amorphous Al2O3 with 7.2 OH per nm², reaction O-H* + Hf(MeCp)2Me2 → O-Hf(MeCp)Me2* + MeCpH (Hf(MeCp)2Me2 = dimethylbis(methylcyclopentadienyl)hafnium), 2.22 nm² cell
functional: ωB97M-V//r2SCAN+rVV10
remark: r2SCAN+rVV10 missed its lab check on barriers; includes a surface proton's move; one patch of a glass that a learned potential made; the slab has a lower form
activation barrier (from the adsorbed state): 1.02 eV

clean (0001) surface of ruthenium, reaction C4H7O2* → C4H7O* + O* at a full inhibitor layer of butanoic acid (bound by nPrCOOH → C4H7O2* + ½ H2; 6.3 per nm²), A = 1.57 nm² per cell
functional: RPBE//r2SCAN+rVV10
remark: r2SCAN+rVV10 missed its lab check on layers' densities and losses
activation barrier: 1.13 eV

Si(100)-2×1:H, with a single H on every dimer atom, reaction Si-H* + SiMe3(NMe2) → Si-NMe2* + SiHMe3 (SiMe3(NMe2) = (dimethylamino)trimethylsilane), A = 1.18 nm² per cell
functional: HSE06-D3(BJ)//r2SCAN+rVV10
remark: r2SCAN+rVV10 missed its lab check on barriers
activation barrier (from the adsorbed state): 1.32 eV
transition-state energy (relative to the separated reactants): 0.77 eV

bare α-quartz SiO2(0001), closed by siloxane bridges, reaction BCl3 → BCl2* + Cl* (dissociative adsorption), 1.44 nm² cell
functional: RPBE//r2SCAN+rVV10
remark: r2SCAN+rVV10 missed its lab check on barriers; may be largely strain
activation barrier (from the adsorbed state): 4.08 eV
transition-state energy (relative to the separated reactants): 4.27 eV
reverse barrier: 0.30 eV
overall barrier (largest rise from any state to a later one): 4.27 eV

Cu2O(100) with bridging OH at an areal density of 5.6/nm², standing in for copper's native oxide, reaction AlMe3 → AlMe2* + Me* (AlMe3 = trimethylaluminium), A = 1.43 nm² per cell
functional: HSE06-D3(BJ)//r2SCAN+rVV10
remark: r2SCAN+rVV10 missed its lab check on barriers; the saddle covers only part of the step
activation barrier (from the adsorbed state): 1.46 eV
transition-state energy (relative to the separated reactants): -0.04 eV

otherwise H-covered Ge(001)-(2×1) with an in-plane strain of +1.5%, reaction Cl* + H* → HCl(g) (recombinative desorption) at the two atoms of one dimer (Ge-Cl and Ge-H), A = 2.64 nm² per surface cell
functional: rev-vdW-DF2//r2SCAN+rVV10
remark: r2SCAN+rVV10 missed its lab check on barriers; no saddle was found
activation barrier: 1.72 eV

bare monoclinic HfO2(-111), etch step *HfCl + HCl(g) → *HfCl-Cl + H (on 1 O) (HCl splitting its H-Cl bond; once the site has reacted with 1 HCl), 1.31 nm² cell
functional: ωB97M-V//r2SCAN+rVV10
remark: not checked against measurements; a higher saddle may lie on the way; a lower path may exist; the saddle covers only a later part of the step
activation barrier (from the start of the path): 0.32 eV
transition-state energy (relative to the separated reactants): -0.81 eV

amorphous phase of Si2N2O, reaction Si-O + HBr → Si-Br + H-O of one molecule with one Si-O bond, at the bond giving the lowest saddle point located
functional: r2SCAN on r2SCAN+rVV10 geometries
remark: barely checked against measurements; a learned potential made the glass; probably about 0.2 eV too low, to judge by coupled cluster on molecules; the attacked bond doesn't fully break
activation barrier (from the molecule's lowest state beside the bond): 0.23 eV

amorphous SiOCN with 11% H (modelled as Si40O40N18C10H14), reaction Si-C + NH3 → Si-NH2 + H-C of one molecule with one Si-C bond, at the bond with the lowest transition state found
functional: PBE0-D3(BJ) on r2SCAN+rVV10 geometries
remark: barely checked against measurements; the glass is a bond-switching model; probably about 0.2 eV too low, to judge by coupled cluster on molecules; includes the molecule's move from another atom, where it may react more easily
activation barrier (from the molecule's lowest state beside the bond): 0.55 eV

hydrogenated amorphous silicon carbonitride (SiCN:H) with 39% H (modelled as Si36N22C28H54), reaction Si-CH3 + NH3 → Si-NH2 + CH4 of one molecule with one Si-CH3 bond, at the bond with the lowest transition state found
functional: PBE0-D3(BJ) on r2SCAN+rVV10 geometries
remark: barely checked against measurements; the glass is a bond-switching model; probably about 0.2 eV too low, to judge by coupled cluster on molecules
activation barrier (from the molecule's lowest state beside the bond): 1.88 eV

TiN(111) with a full monolayer of O at the next-layer N lattice sites and 1/3 ML H bonded to O, reaction O-H* + MoO2Cl2 → O-MoO2Cl* + HCl, A = 0.93 nm² per cell
functional: rev-vdW-DF2//r2SCAN+rVV10
remark: r2SCAN+rVV10 missed its lab check on barriers; crowded by its periodic images; the adsorbed molecule is an ion; the path was followed in a higher electronic state
activation barrier (from the adsorbed state): 0.77 eV

clean (111) surface of copper, reaction HfCp2Me2 → HfC11H13* + CH3* (HfCp2Me2 = bis(cyclopentadienyl)dimethylhafnium), A = 0.88 nm² per cell
functional: optB88-vdW//r2SCAN+rVV10
remark: r2SCAN+rVV10 missed its lab check on barriers; from a constrained structure, not a true saddle
activation barrier (from the adsorbed state): 0.82 eV
transition-state energy (relative to the separated reactants): -0.04 eV

hydrogenated amorphous silicon carbide (SiC:H) with 42% H (modelled as Si40C44H60), reaction Si-H + HF → Si-F + H2 of one molecule with one Si-H bond, at the bond with the lowest transition state found
functional: rev-vdW-DF2 on r2SCAN+rVV10 geometries
remark: barely checked against measurements; the glass is a bond-switching model; probably about 0.2 eV too low, to judge by coupled cluster on molecules
activation barrier (from the molecule's lowest state beside the bond): 1.12 eV

amorphous MoO3 slab with a surface OH density of 4.1 per nm², modeling the native oxide on molybdenum, reaction MoCp2H2 → MoH(C5H5)2* + H* (MoCp2H2 = bis(cyclopentadienyl)dihydridomolybdenum), A = 1.46 nm² per cell
functional: optB88-vdW//r2SCAN+rVV10
remark: r2SCAN+rVV10 missed its lab check on barriers; one patch of a glass that a learned potential made; the path was followed in a higher electronic state
activation barrier (from the adsorbed state): 1.05 eV
transition-state energy (relative to the separated reactants): -1.00 eV

clean Si0.5Ge0.5(001)-2×1, strained to the lattice of Si (−2.0%), reaction BH3(g) → BH2* + H* (dissociative adsorption) at the two atoms of one dimer (bare Si and bare Si), 2.36 nm² cell
functional: RPBE//r2SCAN+rVV10
remark: r2SCAN+rVV10 missed its lab check on barriers; one random arrangement of the alloy
activation barrier (from the adsorbed state): 0.10 eV
transition-state energy (relative to the separated reactants): -1.44 eV
reverse barrier: 0.05 eV

InN(0001)-2×2, N adatom structure, H-covered, reaction H* + H* → H2(g) (recombinative desorption) at an adatom and the nearest rest atom (N-H and In-H), A = 1.30 nm² per surface cell
functional: r2SCAN+rVV10
remark: this method missed its lab check on barriers
activation barrier: 2.79 eV
reverse barrier (from the adsorbed products): 0.25 eV

bare InP(110), reaction SiMe3(NMe2) → SiMe3* + NMe2* (dissociative adsorption), 1.47 nm² cell
functional: rev-vdW-DF2//r2SCAN+rVV10
remark: r2SCAN+rVV10 missed its lab check on barriers
activation barrier (from the adsorbed state): 1.35 eV
transition-state energy (relative to the separated reactants): 0.38 eV
reverse barrier: 0.79 eV
overall barrier (largest rise from any state to a later one): 1.35 eV

amorphous phase of Si4O5N2, reaction Si-N + NH3 → Si-NH2 + H-N of one molecule with one Si-N bond, one representative 1.71 Å bond, attacked Si coordinated by 1 O and 3 N, leaving N by 3 Si at 113° and 119° to that bond
functional: rev-vdW-DF2 on r2SCAN+rVV10 geometries
remark: barely checked against measurements; a learned potential made the glass; other bonds change too; probably about 0.2 eV too low, to judge by coupled cluster on molecules; includes the molecule's move from another atom, where it may react more easily; the attacked bond doesn't fully break
activation barrier (from the molecule's lowest state beside the bond): 2.46 eV

bare bixbyite In2O3(111), ligand transfer O* + BBr3 → O-BBr2* + Br*, which hands Br to a top In atom (originally bonded to 5 O), 1.78 nm² cell
functional: r2SCAN+rVV10
remark: not checked against measurements; a higher saddle may lie on the way; the barrier may be largely the molecule's release from another site; the ligand ends on another atom; the saddle covers only a later part of the step
activation barrier (from the adsorbed state): 1.03 eV
transition-state energy (relative to the separated reactants): -1.87 eV

clean (110) surface of molybdenum, reaction Ru(EtCp)2 → C14H17Ru* + H* (by C-H scission; Ru(EtCp)2 = bis(ethylcyclopentadienyl)ruthenium), A = 1.12 nm² per cell
functional: r2SCAN+rVV10
remark: this method missed its lab check on barriers; crowded by its periodic images; the adsorbed molecule has a nearly broken bond
activation barrier (from the adsorbed state): 0.31 eV

amorphous Ta2O5 with 4.7×10¹⁴ OH/cm², reaction C6H6N* + H2 → aniline + H* at a full inhibitor layer of aniline (bound by aniline + OH* → C6H6N* + H2O; 3.9 per nm²), A = 1.27 nm² per cell
functional: r2SCAN+rVV10
remark: this method missed its lab check on layers' densities and losses; one patch of a glass that a learned potential made; the slab has a lower form
activation barrier (from the adsorbed state): 1.24 eV
transition-state energy (relative to the separated reactants): 1.16 eV
reaction energy (from the separated reactants to the adsorbed products): 0.77 eV
reaction energy (from the separated reactants to the separated products): 1.53 eV
desorption energy of the gaseous product: 0.77 eV

hydroxylated wurtzite ZnO(0001) with 5.6 bridging OH/nm², reaction O-GaEt2* + H2O → O-GaEt(OH)* + C2H6 (co-reactant's ligand exchange; following O-H* + GaEt3 → O-GaEt2* + C2H6; the grafted Ga is bonded to one O and one OH of the surface), A = 1.08 nm² per surface cell
functional: RPBE//r2SCAN+rVV10
remark: r2SCAN+rVV10 missed its lab check on barriers; a higher saddle may lie on the way; the barrier may be largely the molecule's release from another site; the polar slab has an unscreened field; the saddle covers only a later part of the step
activation barrier (from the adsorbed state): 1.33 eV
transition-state energy (relative to the separated reactants): 0.54 eV
reverse barrier (from the adsorbed products): 1.66 eV

hydroxylated monoclinic ZrO2(001) with 7.5 bridging OH/nm², reaction O-HfCl3* + H2O → O-HfCl2(OH)* + HCl (co-reactant's ligand exchange; following O-H* + HfCl4 → O-HfCl3* + HCl; the grafted Hf is bonded to two O and one OH of the surface), A = 1.07 nm² per surface cell
functional: RPBE//r2SCAN+rVV10
remark: r2SCAN+rVV10 missed its lab check on barriers; a higher saddle may lie on the way; a lower path may exist; other bonds change too; the barrier may be largely the molecule's release from another site
activation barrier (from the adsorbed state): 1.31 eV
transition-state energy (relative to the separated reactants): 0.82 eV
reverse barrier (from an intermediate): 1.21 eV
overall barrier (largest rise from any state to a later one, desorption included): 1.31 eV

AlN(0001) with three NH2 and one NH3 per four surface Al atoms, reaction N-H* + Mo(MeCp)(CO)2(NO) → N-Mo(CO)2(NO)* + MeCpH (Mo(MeCp)(CO)2(NO) = dicarbonyl(methylcyclopentadienyl)(nitrosyl)molybdenum), A = 1.00 nm² per cell
functional: rev-vdW-DF2//r2SCAN+rVV10
remark: r2SCAN+rVV10 missed its lab check on barriers; a higher saddle may lie on the way; the polar slab has an unscreened field
activation barrier (from the adsorbed state): 2.94 eV
transition-state energy (relative to the separated reactants): 2.35 eV

clean (110) surface of tungsten, reaction C6H13S* → C6H12 + SH* at a full inhibitor layer of hexanethiol (bound by HexSH → C6H13S* + ½ H2; 6.1 per nm²), A = 1.48 nm² per cell
functional: optB88-vdW//r2SCAN+rVV10
remark: r2SCAN+rVV10 missed its lab check on layers' densities and losses; the reference surface relaxed to a lower form; the saddle may be that of another motion
activation barrier: 1.78 eV

hydrogenated amorphous Si network (H12Si108) in which 10% of the atoms are H, reaction Si-Si + H2O → Si-OH + H-Si of one molecule with one Si-Si bond, at one 2.43 Å bond picked for a low transition state and for a low product, with the attacked Si bonded to 4 Si, and the leaving Si to 4 Si at angles of 62°, 91° and 119° to the bond
functional: rev-vdW-DF2 on r2SCAN+rVV10 geometries
remark: barely checked against measurements; a learned potential made the glass; probably about 0.2 eV too low, to judge by coupled cluster on molecules; the highest of 2 saddles
activation barrier (from the molecule's lowest state beside the bond): 0.57 eV

a-Si3N4 surface at coverages of 4.3 nm⁻² for NH2 and 4.3 nm⁻² for NH, etch step (*N)SiF3 + HF(g) + NH3(g) → *NH + NH3(g) + SiF4(g) (HF breaking the last Si-N back bond, with NH3 as the proton's relay; once the site has reacted with 2 HF; the site also has a dative bond to *NH2), attack on the 1.73 Å bond of Si, initially 1.61, 1.61 and 1.63 Å from its three F neighbours and 1.73 and 2.15 Å from its two N neighbours, 1.16 nm² slab cell
functional: RPBE//r2SCAN+rVV10
remark: r2SCAN+rVV10 missed its lab check on barriers; a higher saddle may lie on the way; its edge-sharing tetrahedra may be unusually reactive; one patch of a glass that a learned potential made; one site of one small amorphous model; the surface is metastable, as it has a lower form
activation barrier (from the adsorbed state): 0.96 eV
transition-state energy (relative to the separated reactants): 0.28 eV

bare cubic TaN(100), distorted, reaction Mo(CO)6 → Mo(CO)5* + CO*, 1.54 nm² cell
functional: r2SCAN+rVV10
remark: this method missed its lab check on barriers; a structure isn't fully relaxed; the ideal slab's distortion is peculiar to this cell; the saddle may be that of another motion
activation barrier (from the adsorbed state): 0.54 eV
transition-state energy (relative to the separated reactants): -3.07 eV

otherwise bare GaN(10-10), reaction Zn(C2H5)2(g) + NH2* → NH(ZnC2H5)* + C2H6(g) (exchange with a surface group; the two bonds swap partners) at a surface Ga atom, H on an adjacent N, 1.32 nm² surface cell
functional: RPBE//r2SCAN+rVV10
remark: not checked against measurements; a barrierless path may exist; a higher saddle may lie on the way; the saddle covers only a later part of the step
activation barrier (from the start of the path): 1.45 eV
transition-state energy (relative to the separated reactants): 0.06 eV
reverse barrier (from the adsorbed products): 0.61 eV